Relaxed structures from a DFT study of H on Te's site in Bi3SbTe6 (R-3m)

They can include metastable forms and reference structures, such as a clean host or a free molecule. Learned potentials proposed many of the starting structures, and made any amorphous part.

A periodic cell (Bi18HSb6Te35, charge +1), relaxed in r2SCAN+rVV10:
60
Lattice="-4.3691 -2.5225 -10.4233 8.7383 5.045 -10.4233 0 -15.1351 0" pbc="T T T"
Sb 4.362 -7.582 -18.895
Bi 4.361 -0.013 -18.845
Te 4.384 -10.046 -17.152
Te 2.159 1.239 -17.153
Te 2.25 -6.36 -17.125
Te 4.362 -2.506 -17.037
Te 0.047 -5.022 -14.32
Te 0.026 -12.672 -14.193
Te 2.241 -8.833 -14.181
Te 6.498 -8.815 -14.197
Te 4.377 -5.104 -14.219
Te 2.143 -1.177 -14.198
Te 6.582 -1.164 -14.214
H 4.243 1.893 -13.276
Bi 0.018 -7.514 -12.552
Sb 0.003 -15.122 -12.499
Bi -2.224 -11.343 -12.538
Sb 4.387 -7.557 -12.496
Bi -2.11 -3.79 -12.55
Bi 2.204 -3.757 -12.501
Bi 6.564 -3.728 -12.523
Bi 4.349 0.145 -12.469
Bi 2.086 -11.326 -12.346
Bi 6.68 3.843 -12.318
Te -2.2 -13.863 -10.47
Te 0.051 -10.117 -10.533
Te -2.171 -6.317 -10.474
Te 2.177 -6.299 -10.461
Te 6.559 -6.295 -10.477
Te 0 -2.533 -10.464
Te 4.369 -10.086 -10.419
Te 4.365 -2.568 -10.39
Te 2.175 1.242 -10.423
Te 6.565 1.252 -10.443
Sb -0.009 -5.042 -8.467
Bi -2.114 -16.343 -8.351
Bi -0.023 -12.623 -8.383
Bi 2.197 -8.801 -8.359
Bi 6.501 -8.81 -8.401
Bi 4.354 -5.059 -8.431
Bi 2.188 -1.303 -8.389
Bi 6.538 -1.301 -8.388
Sb 4.362 2.513 -8.42
Bi -2.261 -8.784 -8.345
Te -2.246 -11.388 -6.697
Te 2.241 -11.387 -6.693
Te -0.009 -7.483 -6.69
Te -2.142 -3.784 -6.736
Te 2.117 -3.84 -6.69
Te 4.384 0.041 -6.684
Te 0.012 -15.125 -6.6
Te 4.364 -7.585 -6.606
Te -0.018 -10.049 -3.9
Te 2.129 -6.265 -3.822
Te -0.012 -2.571 -3.777
Te 2.254 1.303 -3.815
Bi 0.011 -12.534 -2.138
Sb 0.012 -5.027 -2.094
Te -0.017 -15.136 -0.114
Te 0.028 -7.575 -0.043

A periodic cell (Bi18HSb6Te35, charge +3), relaxed in r2SCAN+rVV10:
60
Lattice="-4.3691 -2.5225 -10.4233 8.7383 5.045 -10.4233 0 -15.1351 0" pbc="T T T"
Sb 4.363 -7.553 -18.867
Bi 4.324 -0.079 -18.779
Te 4.384 -10.095 -17.121
Te 2.237 -6.4 -17.07
Te 2.093 1.156 -17.1
Te 4.331 -2.559 -16.959
H 5.386 -9.536 -15.667
Te -0.008 -5.1 -14.305
Te 4.361 -5.173 -14.18
Te 0.006 -12.707 -14.139
Te 2.22 -8.873 -14.101
Te 6.521 -8.841 -14.113
Te 2.154 -1.285 -14.136
Te 6.569 -1.288 -14.126
Bi -2.256 -11.373 -12.494
Bi -0.018 -7.553 -12.482
Bi 2.144 -3.896 -12.497
Bi 6.594 -3.877 -12.49
Bi -2.118 -3.844 -12.493
Sb 4.351 -7.585 -12.421
Sb 0.03 -0.056 -12.436
Bi 1.958 -11.339 -12.294
Bi 4.356 -0.246 -12.273
Bi 6.71 3.775 -12.275
Te 4.359 -2.573 -10.454
Te 8.691 4.977 -10.481
Te -2.195 -13.909 -10.435
Te -0.004 -10.15 -10.449
Te -4.357 -10.149 -10.401
Te -2.191 -6.36 -10.414
Te 2.183 -6.339 -10.414
Te 6.555 -6.346 -10.401
Te -0.011 -2.592 -10.413
Te 2.16 1.203 -10.37
Te 6.558 1.198 -10.372
Te 4.35 -10.125 -10.339
Bi 6.353 -8.972 -8.414
Sb -0.035 -5.093 -8.41
Sb 4.326 2.418 -8.384
Bi 0.009 -12.663 -8.29
Bi 2.119 -8.864 -8.302
Bi -2.292 -8.825 -8.276
Bi 4.345 -5.208 -8.276
Bi -2.069 -1.289 -8.298
Bi 2.161 -1.335 -8.333
Bi 6.542 -1.328 -8.304
Te -2.145 -3.849 -6.689
Te -2.24 -11.426 -6.642
Te 2.23 -11.426 -6.616
Te -0.039 -7.535 -6.624
Te 2.11 -3.87 -6.643
Te 4.355 -0.008 -6.622
Te 4.32 -7.659 -6.535
Te 0.017 -0.044 -6.533
Te 0.016 -10.133 -3.869
Te 2.117 -6.301 -3.768
Te -0.012 -2.632 -3.725
Te 2.279 1.269 -3.739
Bi 0.115 -12.545 -1.997
Sb -0.003 -5.078 -2.041

A periodic cell (Bi18HSb6Te35, charge -1), relaxed in r2SCAN+rVV10:
60
Lattice="-4.3691 -2.5225 -10.4233 8.7383 5.045 -10.4233 0 -15.1351 0" pbc="T T T"
Bi 4.318 -0.03 -18.866
Sb 4.319 -7.591 -18.831
Te 2.138 -13.885 -17.125
Te 4.351 -10.035 -17.108
Te 2.218 -6.349 -17.1
Te 4.361 -2.514 -17.062
Te -0.037 -12.729 -14.167
Te 2.258 -8.933 -14.158
Te 6.483 -8.792 -14.221
Te 0.02 -5.068 -14.221
Te 4.34 -5.113 -14.191
Te 2.062 -1.192 -14.16
Te 6.495 -1.121 -14.17
H 5.341 2.915 -13.624
Bi 4.034 0.43 -12.567
Bi 2.292 -11.749 -12.524
Bi -2.207 -11.344 -12.454
Bi 0.035 -7.635 -12.497
Sb 4.334 -7.627 -12.482
Bi -2.159 -3.815 -12.459
Bi 6.499 -3.688 -12.509
Bi 6.598 3.768 -12.542
Sb -0.098 -15.174 -12.446
Bi 2.193 -3.776 -12.447
Te -4.281 -17.599 -10.361
Te -2.217 -13.85 -10.413
Te -0.001 -10.137 -10.426
Te 4.365 -10.133 -10.444
Te -2.176 -6.314 -10.429
Te 2.165 -6.316 -10.448
Te 6.543 -6.281 -10.442
Te 0.006 -2.538 -10.406
Te 4.326 -2.469 -10.421
Te 8.705 -2.516 -10.444
Te 6.512 1.285 -10.432
Te 2.101 -13.918 -10.345
Bi -2.17 -8.846 -8.452
Bi 4.346 -5 -8.469
Bi -2.212 -16.405 -8.373
Sb 4.358 -12.615 -8.363
Bi 2.179 -8.83 -8.393
Bi 6.493 -8.834 -8.445
Sb -0.056 -5.066 -8.399
Bi 6.55 -1.259 -8.373
Bi -0.091 -12.615 -8.295
Bi 2.14 -1.32 -8.293
Te 2.215 -11.369 -6.662
Te 4.355 -7.562 -6.655
Te -0.022 -7.507 -6.675
Te -2.148 -3.807 -6.679
Te -2.286 -11.347 -6.643
Te 2.137 -3.864 -6.645
Te 4.369 0.054 -6.648
Te 0 -15.124 -6.541
Te 2.197 -13.86 -3.758
Te -0.033 -10.057 -3.804
Te 2.103 -6.288 -3.769
Te 0.035 -2.595 -3.793
Sb -0.074 -5.057 -2.074
Bi -0.041 -12.582 -2.049

A periodic cell (Bi18HSb6Te35, charge -1, atomic moments summing to 1.3 μB), relaxed in r2SCAN+rVV10:
60
Lattice="-4.3691 -2.5225 -10.4233 8.7383 5.045 -10.4233 0 -15.1351 0" pbc="T T T"
Sb 4.354 -7.589 -18.817
Bi 4.325 -0.024 -18.823
Te 2.13 -13.885 -17.108
Te 4.355 -10.049 -17.11
Te 2.211 -6.352 -17.1
Te 4.35 -2.525 -17.042
Te -0.011 -12.662 -14.188
Te 2.199 -8.83 -14.178
Te 6.45 -8.842 -14.194
Te 4.343 -5.129 -14.188
Te -0.017 -5.045 -14.247
Te 2.13 -1.214 -14.189
Te 6.555 -1.211 -14.177
H 5.117 2.692 -13.332
Bi 2.238 -11.412 -12.574
Bi 4.338 0.151 -12.611
Sb 0.007 -15.117 -12.466
Bi -2.215 -11.346 -12.468
Bi -0.016 -7.554 -12.481
Sb 4.358 -7.594 -12.464
Bi -2.188 -3.783 -12.466
Bi 2.176 -3.786 -12.469
Bi 6.536 -3.776 -12.48
Bi 6.495 3.713 -12.466
Te 4.335 -2.478 -10.456
Te -4.325 -17.623 -10.376
Te -2.211 -13.865 -10.439
Te 2.172 -13.867 -10.401
Te -0.008 -10.111 -10.447
Te 4.341 -10.119 -10.418
Te -2.214 -6.305 -10.436
Te 2.154 -6.308 -10.438
Te 6.526 -6.313 -10.449
Te -0.008 -2.526 -10.432
Te 8.708 -2.529 -10.432
Te 6.519 1.261 -10.403
Bi 4.33 -4.989 -8.462
Bi -2.211 -16.401 -8.406
Bi -0.011 -12.642 -8.387
Sb 4.343 -12.613 -8.397
Bi -2.174 -8.872 -8.434
Bi 2.176 -8.817 -8.368
Bi 6.495 -8.831 -8.409
Sb -0.031 -5.031 -8.389
Bi 6.549 -1.264 -8.35
Bi 2.144 -1.233 -8.377
Te -2.27 -11.391 -6.671
Te 2.209 -11.375 -6.668
Te -0.028 -7.506 -6.677
Te -2.155 -3.794 -6.682
Te 2.111 -3.819 -6.679
Te 4.351 0.053 -6.658
Te -0.006 -15.122 -6.59
Te 4.345 -7.553 -6.637
Te 2.229 -13.837 -3.756
Te -0.027 -10.088 -3.823
Te 2.09 -6.269 -3.763
Te -0.036 -2.595 -3.76
Bi -0.026 -12.61 -2.058
Sb -0.021 -5.034 -2.026

A periodic cell (Bi18HSb6Te35, charge -3), relaxed in r2SCAN+rVV10:
60
Lattice="-4.3691 -2.5225 -10.4233 8.7383 5.045 -10.4233 0 -15.1351 0" pbc="T T T"
Te 4.351 -12.569 -20.766
Sb 4.288 -7.551 -18.761
Bi 4.315 -0.007 -18.76
Te 2.079 -13.858 -17.056
Te 4.301 -10.006 -17.028
Te 2.199 -6.288 -17.014
Te 4.329 -2.488 -16.988
H 5.173 2.069 -15.357
Bi 3.961 -12.324 -14.176
Te -0.036 -5 -14.171
Te 0.018 -12.618 -14.06
Te 2.226 -8.842 -14.059
Te 6.459 -8.765 -14.141
Te 4.328 -5.042 -14.132
Te 2.068 -1.167 -14.144
Te 6.542 -1.154 -14.098
Sb -0.034 -14.995 -12.454
Bi 6.381 -11.336 -12.501
Bi 0.048 -7.564 -12.456
Sb 4.252 -7.578 -12.478
Bi 4.278 0.2 -12.492
Bi -2.137 -11.343 -12.433
Bi -2.229 -3.742 -12.404
Bi 2.145 -3.712 -12.406
Bi 6.518 -3.731 -12.407
Te -2.234 -13.845 -10.352
Te 2.129 -13.801 -10.359
Te 4.284 -10.082 -10.379
Te -2.225 -6.274 -10.379
Te 2.171 -6.289 -10.397
Te -0.044 -2.51 -10.358
Te 8.682 -2.491 -10.357
Te 6.516 1.304 -10.373
Te -0.036 -10.075 -10.349
Te 6.529 -6.248 -10.348
Te 4.324 -2.515 -10.34
Sb 4.284 -12.577 -8.387
Bi -2.164 -8.843 -8.415
Bi 6.395 -8.849 -8.428
Sb -0.009 -5.001 -8.39
Bi 2.118 -1.129 -8.415
Bi -2.273 -16.378 -8.327
Bi -0.059 -12.585 -8.336
Bi 2.147 -8.806 -8.331
Bi 4.318 -4.983 -8.331
Bi 6.537 -1.222 -8.327
Te -0.037 -15.11 -6.571
Te 2.189 -11.358 -6.627
Te -2.278 -11.322 -6.622
Te 4.324 -7.56 -6.571
Te -0.036 -7.489 -6.639
Te -2.099 -3.824 -6.643
Te 2.09 -3.777 -6.643
Te 4.316 0.118 -6.64
Te 2.17 -13.811 -3.678
Te -0.039 -10.046 -3.73
Te 2.112 -6.268 -3.708
Te -0.065 -2.55 -3.699
Bi -0.059 -12.56 -1.959
Sb -0.021 -4.999 -1.963

A periodic cell (Bi18HSb6Te35, charge -2, atomic moments summing to 0.6 μB), relaxed in r2SCAN+rVV10 with forces of up to 0.10 eV/Å left:
60
Lattice="-4.3691 -2.5225 -10.4233 8.7383 5.045 -10.4233 0 -15.1351 0" pbc="T T T"
Te 4.35 -12.571 -20.761
Te 4.312 -5.044 -20.762
Bi 4.305 -0.007 -18.754
Sb 4.293 -7.547 -18.745
Te 2.079 -13.857 -17.043
Te 4.299 -10.037 -16.997
Te 2.205 -6.309 -17.002
Te 4.337 -2.5 -16.982
H 5.194 2.082 -15.355
Bi 3.941 -12.287 -14.203
Te 6.465 -8.77 -14.152
Te -0.045 -4.99 -14.169
Te 2.075 -1.15 -14.151
Te 0.028 -12.599 -14.066
Te 2.225 -8.827 -14.08
Te 4.321 -5.048 -14.147
Te 6.528 -1.151 -14.104
Sb -0.032 -14.973 -12.463
Bi 6.375 -11.336 -12.495
Bi 0.042 -7.557 -12.453
Sb 4.262 -7.579 -12.488
Bi 4.272 0.183 -12.498
Bi -2.14 -11.342 -12.436
Bi -2.231 -3.732 -12.403
Bi 2.141 -3.721 -12.403
Bi 6.512 -3.739 -12.413
Te -2.227 -13.85 -10.352
Te 2.139 -13.79 -10.359
Te -0.023 -10.074 -10.351
Te 4.291 -10.064 -10.379
Te -2.236 -6.29 -10.384
Te 2.174 -6.278 -10.4
Te -0.042 -2.517 -10.356
Te 4.323 -2.486 -10.372
Te 6.507 1.292 -10.364
Te 6.53 -6.243 -10.349
Sb 4.279 -12.568 -8.386
Bi -2.15 -8.847 -8.413
Bi 6.402 -8.85 -8.419
Sb -0.015 -5.004 -8.403
Bi 2.114 -1.128 -8.425
Bi -2.27 -16.381 -8.314
Bi -0.061 -12.593 -8.331
Bi 2.147 -8.817 -8.326
Bi 4.321 -4.994 -8.33
Bi 6.543 -1.223 -8.308
Te -2.105 -3.835 -6.651
Te 2.075 -3.783 -6.661
Te -0.027 -15.116 -6.569
Te 2.187 -11.359 -6.617
Te -2.279 -11.34 -6.61
Te -0.031 -7.493 -6.64
Te 4.326 -7.548 -6.573
Te 4.312 0.129 -6.648
Te 2.177 -13.803 -3.678
Te -0.039 -10.047 -3.746
Te 2.106 -6.255 -3.7
Te -0.068 -2.564 -3.681
Bi -0.054 -12.557 -1.968
Sb -0.032 -5.004 -1.949

A periodic cell (Bi18HSb6Te35, atomic moments summing to 0.6 μB), relaxed in r2SCAN+rVV10:
60
Lattice="-4.3691 -2.5225 -10.4233 8.7383 5.045 -10.4233 0 -15.1351 0" pbc="T T T"
Sb 4.347 -7.595 -18.838
Bi 4.34 0.004 -18.847
Te 2.151 -13.887 -17.128
Te 4.374 -10.041 -17.115
Te 2.224 -6.355 -17.104
Te 4.355 -2.522 -17.052
Te -0.017 -5.043 -14.272
Te -0.006 -12.682 -14.167
Te 2.224 -8.863 -14.161
Te 6.463 -8.822 -14.208
Te 4.346 -5.124 -14.205
Te 2.116 -1.212 -14.171
Te 6.536 -1.185 -14.164
H 5.091 2.864 -13.394
Sb -0.03 -15.144 -12.456
Bi -2.248 -11.362 -12.502
Bi -0.009 -7.555 -12.516
Sb 4.356 -7.585 -12.478
Bi -2.193 -3.798 -12.475
Bi 2.158 -3.8 -12.491
Bi 6.531 -3.765 -12.5
Bi 4.276 0.091 -12.476
Bi 6.502 3.742 -12.484
Bi 2.113 -11.405 -12.371
Te 0.041 -10.149 -10.509
Te 2.166 -6.306 -10.45
Te 4.335 -2.454 -10.482
Te -4.307 -17.612 -10.372
Te -2.204 -13.86 -10.435
Te 4.368 -10.099 -10.42
Te -2.183 -6.322 -10.444
Te 6.54 -6.297 -10.447
Te 0.004 -2.536 -10.431
Te 2.153 1.239 -10.367
Te 6.545 1.266 -10.427
Bi -2.202 -16.401 -8.408
Sb 4.348 -12.618 -8.411
Bi -2.246 -8.825 -8.364
Bi 2.18 -8.815 -8.375
Bi 6.524 -8.827 -8.411
Sb -0.034 -5.041 -8.41
Bi 4.335 -5.028 -8.428
Bi 6.529 -1.276 -8.376
Bi -0.038 -12.657 -8.334
Bi 2.136 -1.275 -8.33
Te -2.266 -11.384 -6.658
Te 2.242 -11.375 -6.681
Te -0.021 -7.504 -6.679
Te -2.142 -3.796 -6.693
Te 2.117 -3.842 -6.658
Te 4.376 0.062 -6.666
Te 0.004 -15.131 -6.564
Te 4.351 -7.551 -6.642
Te -0.035 -10.094 -3.852
Te 2.227 -13.845 -3.757
Te 2.096 -6.279 -3.788
Te -0.031 -2.597 -3.777
Bi -0.033 -12.604 -2.067
Sb -0.025 -5.043 -2.052
Te -0.006 -7.575 -0.025

A periodic cell (Bi18HSb6Te35, charge +2, atomic moments summing to 0.6 μB), relaxed in r2SCAN+rVV10 with forces of up to 0.11 eV/Å left:
60
Lattice="-4.3691 -2.5225 -10.4233 8.7383 5.045 -10.4233 0 -15.1351 0" pbc="T T T"
Sb 4.371 -7.555 -18.851
Bi 4.338 -0.063 -18.784
Te 4.374 -10.095 -17.119
Te 2.247 -6.394 -17.065
Te 2.105 1.16 -17.1
Te 4.357 -2.564 -16.977
H 5.393 -9.514 -15.695
Te -0.013 -5.092 -14.265
Te 4.365 -5.172 -14.174
Te 0.025 -12.716 -14.148
Te 2.227 -8.878 -14.1
Te 6.508 -8.88 -14.088
Te 2.172 -1.262 -14.133
Te 6.574 -1.272 -14.126
Bi -2.228 -11.377 -12.48
Bi -0.012 -7.568 -12.467
Bi 2.164 -3.867 -12.482
Bi 6.578 -3.855 -12.472
Bi -2.17 -3.842 -12.467
Sb 4.354 -7.592 -12.42
Sb 0.033 -0.057 -12.443
Bi 6.523 3.672 -12.353
Bi 2.054 -11.39 -12.341
Bi 4.378 -0.108 -12.323
Te 0.036 -10.172 -10.451
Te 4.36 -2.512 -10.46
Te 8.664 4.965 -10.461
Te -2.186 -13.907 -10.428
Te -4.354 -10.152 -10.396
Te -2.184 -6.362 -10.405
Te 2.184 -6.336 -10.406
Te 6.553 -6.341 -10.394
Te -0.005 -2.588 -10.408
Te 2.162 1.201 -10.361
Te 6.566 1.192 -10.354
Te 4.355 -10.138 -10.341
Bi 6.37 -8.978 -8.438
Sb -0.028 -5.087 -8.389
Bi -2.155 -1.332 -8.379
Sb 4.322 2.411 -8.361
Bi 0.007 -12.675 -8.294
Bi 2.134 -8.864 -8.303
Bi -2.255 -8.845 -8.302
Bi 4.347 -5.153 -8.307
Bi 2.151 -1.333 -8.328
Bi 6.542 -1.323 -8.303
Te -2.14 -3.847 -6.681
Te -2.233 -11.429 -6.629
Te 2.235 -11.431 -6.605
Te 4.334 -7.626 -6.56
Te -0.025 -7.539 -6.622
Te 2.114 -3.867 -6.624
Te -0.026 -0.067 -6.574
Te 4.36 -0.003 -6.606
Te 0.016 -10.14 -3.831
Te 2.122 -6.305 -3.763
Te -0.049 -2.632 -3.716
Te 2.263 1.261 -3.728
Bi 0.095 -12.583 -1.97
Sb 0 -5.073 -2.037

A periodic cell (Bi18HSb6Te35, charge +1), relaxed in r2SCAN+rVV10:
60
Lattice="-4.3691 -2.5225 -10.4233 8.7383 5.045 -10.4233 0 -15.1351 0" pbc="T T T"
H 4.015 -12.671 -19.452
Sb 4.349 -7.561 -18.879
Bi 4.311 0.149 -18.749
Te 2.247 -6.308 -17.131
Te 4.356 -2.438 -17.102
Te 2.048 -13.951 -17.018
Te 4.369 -9.99 -17.033
Te 6.439 -8.774 -14.263
Te -0.012 -5.042 -14.265
Te 4.359 2.516 -14.291
Te -0.003 -12.65 -14.174
Te 2.199 -8.77 -14.157
Te 4.338 -5.107 -14.168
Te 6.602 -1.279 -14.152
Te 2.142 -1.246 -14.17
Bi 6.486 -11.386 -12.654
Bi -2.126 -3.806 -12.625
Bi 2.198 -11.316 -12.451
Sb 0.023 0.012 -12.476
Bi -2.156 -11.343 -12.429
Bi -0.03 -7.561 -12.427
Sb 4.367 -7.559 -12.448
Bi 2.188 -3.776 -12.43
Bi 6.548 -3.824 -12.428
Bi 4.398 -0.025 -12.438
Te 0 -10.09 -10.451
Te -0.08 -2.527 -10.458
Te 4.361 -2.526 -10.453
Te -2.228 -13.928 -10.448
Te 2.166 -13.877 -10.44
Te 4.438 -10.103 -10.443
Te 6.577 -6.381 -10.44
Te 2.171 -6.314 -10.425
Te -2.238 -6.247 -10.446
Te 8.722 -2.527 -10.43
Te 6.563 1.325 -10.441
Sb -0.015 -5.065 -8.451
Sb 4.311 2.489 -8.465
Bi -0.051 -12.619 -8.42
Bi 6.759 -9.006 -8.368
Bi -2.212 -8.774 -8.42
Bi 2.257 -8.824 -8.367
Bi 4.391 -5.132 -8.359
Bi 2.142 -1.304 -8.433
Bi 6.551 -1.223 -8.417
Bi -2.218 -16.408 -8.244
Te 2.209 -11.404 -6.708
Te -2.27 -11.344 -6.736
Te 0.017 -7.508 -6.716
Te 2.128 -3.849 -6.728
Te 4.325 0.045 -6.722
Te 4.401 -7.6 -6.618
Te -2.104 -3.834 -6.609
Te -0.035 -0.02 -6.631
Te -0.017 -2.647 -3.85
Te 2.266 -13.824 -3.842
Te 0.001 -10.095 -3.84
Te 2.108 -6.296 -3.749
Bi 0.008 -12.536 -2.186
Sb 0.007 -5.055 -2.042

A periodic cell (Bi18HSb6Te35, charge +3), relaxed in r2SCAN+rVV10 with forces of up to 0.32 eV/Å left:
60
Lattice="-4.3691 -2.5225 -10.4233 8.7383 5.045 -10.4233 0 -15.1351 0" pbc="T T T"
Sb 4.336 -7.548 -18.865
Bi 4.274 -0.064 -18.695
Te 2.219 -6.317 -17.147
Te 4.303 -2.513 -17.054
Te 2.037 -13.92 -17.033
Te 4.311 -9.933 -16.956
Te -0.041 -5.116 -14.384
Te 4.323 -12.613 -14.269
Te -0.024 -12.647 -14.166
Te 6.4 -8.766 -14.222
Te 4.346 -5.138 -14.202
Te 2.13 -1.212 -14.189
Te 2.171 -8.784 -14.116
Te 6.574 -1.272 -14.129
Bi -2.234 -3.892 -12.845
Bi 6.453 -11.376 -12.641
Bi 2.17 -3.851 -12.625
Sb 0.018 -15.081 -12.468
Bi -2.209 -11.391 -12.415
Bi 2.162 -11.334 -12.425
Bi -0.07 -7.573 -12.426
Sb 4.319 -7.574 -12.401
Bi 6.492 -3.799 -12.395
Bi 4.365 -0.004 -12.431
Te -2.236 -13.953 -10.415
Te 2.138 -13.889 -10.407
Te -0.037 -10.09 -10.424
Te 4.401 -10.091 -10.413
Te 2.13 -6.287 -10.435
Te 6.535 -6.347 -10.416
Te -2.251 -6.215 -10.443
H -1.653 -2.662 -10.448
Te 0.046 -2.49 -10.406
Te 4.231 -2.516 -10.422
Te 8.688 -2.517 -10.426
Te 6.529 1.31 -10.424
Bi -0.07 -12.593 -8.397
Sb 4.283 -12.607 -8.422
Bi -2.233 -8.777 -8.441
Bi 2.148 -8.825 -8.425
Sb -0.044 -5.077 -8.382
Bi 4.343 -5.045 -8.433
Bi 6.479 -1.266 -8.45
Bi 6.441 -8.805 -8.228
Bi 2.185 -1.199 -8.176
Bi -2.213 -16.286 -8.019
Te 2.177 -11.358 -6.699
Te -2.289 -11.321 -6.733
Te -0.022 -7.507 -6.689
Te 2.114 -3.854 -6.67
Te 4.329 -7.562 -6.597
Te -2.157 -3.841 -6.577
Te 4.379 0.09 -6.616
Te -0.025 -15.051 -6.434
Te 2.227 -13.806 -3.853
Te -0.098 -2.68 -3.923
Te -0.055 -10.109 -3.785
Te 2.074 -6.329 -3.713
Bi -0.024 -12.557 -2.148
Sb -0.036 -5.075 -2.006

A periodic cell (Bi18HSb6Te35, charge -1), relaxed in r2SCAN+rVV10:
60
Lattice="-4.3691 -2.5225 -10.4233 8.7383 5.045 -10.4233 0 -15.1351 0" pbc="T T T"
Te 4.365 -5.073 -20.816
Bi 4.314 0.442 -18.852
Sb 4.34 -7.586 -18.814
Te 2.249 -6.329 -17.092
Te 4.348 -10.028 -16.973
Te 4.358 -2.461 -17.045
Te 2.088 1.195 -16.994
Te 6.458 -8.777 -14.241
Te -0.067 -5.001 -14.172
Te 4.423 2.548 -14.174
Te 0.031 -12.664 -14.107
Te 2.194 -8.774 -14.109
Te 4.331 -5.102 -14.138
Te 6.612 -1.312 -14.102
Te 2.157 -1.229 -14.119
Bi 6.739 3.842 -12.553
Bi -2.408 -3.685 -12.491
Bi -2.147 -11.386 -12.364
Bi 2.257 -11.311 -12.392
Bi -0.06 -7.495 -12.406
Sb 4.361 -7.549 -12.432
Bi 6.534 -3.855 -12.357
Bi 2.137 -3.772 -12.414
Sb 0.033 0.007 -12.42
Bi 4.442 0.03 -12.398
Te -2.222 -13.963 -10.397
Te 0.001 -10.095 -10.405
Te 4.474 -10.103 -10.402
Te 6.579 -6.403 -10.387
Te -2.255 -6.25 -10.392
Te 2.171 -6.312 -10.396
Te -0.097 -2.536 -10.399
Te 4.368 -2.532 -10.405
Te 2.188 1.247 -10.398
Te 6.612 1.328 -10.405
Bi -0.051 -12.635 -8.39
Bi 6.895 -9.095 -8.412
Bi 2.283 -8.831 -8.364
Sb -0.019 -5.084 -8.414
Bi 2.117 -1.309 -8.385
Sb 4.345 2.49 -8.428
Bi -2.252 -8.757 -8.338
Bi 4.405 -5.135 -8.342
Bi 6.596 -1.198 -8.347
Bi -2.334 -1.366 -8.227
Te -2.256 -11.375 -6.687
Te 2.233 -11.405 -6.691
Te 0.024 -7.527 -6.677
Te 2.135 -3.862 -6.693
Te 4.346 0.041 -6.681
Te 4.435 -7.623 -6.63
Te -2.133 -3.861 -6.561
Te -0.032 -0.028 -6.613
Te 0.003 -2.691 -3.85
Te 2.267 1.305 -3.808
Te 0.002 -10.17 -3.728
Te 2.129 -6.337 -3.716
Bi 0.013 -12.667 -2.106
Sb 0.024 -5.099 -2
H 0.038 -0.284 -1.552

A periodic cell (Bi18HSb6Te35, atomic moments summing to 0.5 μB), relaxed in r2SCAN+rVV10:
60
Lattice="-4.3691 -2.5225 -10.4233 8.7383 5.045 -10.4233 0 -15.1351 0" pbc="T T T"
H 4.1 -12.712 -19.324
Sb 4.338 -7.552 -18.86
Bi 4.313 0.204 -18.765
Te 2.234 -6.299 -17.121
Te 4.351 -2.431 -17.103
Te 2.051 -13.945 -17.008
Te 4.358 -9.985 -17.022
Te 6.445 -8.767 -14.29
Te 0.001 -12.655 -14.159
Te 4.401 -12.589 -14.229
Te 2.198 -8.764 -14.158
Te 4.327 -5.106 -14.164
Te -0.081 -4.999 -14.208
Te 6.607 -1.28 -14.152
Te 2.142 -1.231 -14.161
Bi 6.649 -11.293 -12.613
Sb 0.021 -15.12 -12.462
Bi -2.331 -3.677 -12.534
Bi -2.192 -11.384 -12.436
Bi 2.223 -11.304 -12.448
Sb 4.365 -7.553 -12.447
Bi -0.055 -7.521 -12.449
Bi 6.563 -3.853 -12.445
Bi 2.14 -3.772 -12.441
Bi 4.42 0.01 -12.443
Te -2.243 -13.942 -10.443
Te 2.165 -13.878 -10.443
Te -0.011 -10.088 -10.441
Te 4.443 -10.104 -10.443
Te 6.584 -6.383 -10.448
Te 2.172 -6.314 -10.431
Te -2.242 -6.236 -10.448
Te -0.096 -2.532 -10.448
Te 4.36 -2.53 -10.441
Te 8.72 -2.522 -10.434
Te 6.571 1.337 -10.443
Bi -0.071 -12.619 -8.442
Sb 4.312 -12.64 -8.444
Bi 6.734 -8.99 -8.352
Bi -2.219 -8.762 -8.421
Bi 2.233 -8.841 -8.404
Sb -0.008 -5.074 -8.437
Bi 4.404 -5.116 -8.4
Bi 2.137 -1.316 -8.449
Bi 6.551 -1.215 -8.422
Bi -2.243 -16.422 -8.248
Te 2.195 -11.402 -6.714
Te -2.271 -11.337 -6.734
Te 4.423 -7.618 -6.656
Te 0.024 -7.521 -6.702
Te 2.145 -3.858 -6.731
Te 4.322 0.04 -6.723
Te -0.045 -15.16 -6.646
Te -2.105 -3.838 -6.602
Te 2.27 -13.819 -3.868
Te -0.006 -2.642 -3.873
Te -0.003 -10.174 -3.776
Te 2.105 -6.307 -3.747
Bi 0.017 -12.777 -2.108
Sb 0.008 -5.055 -2.034
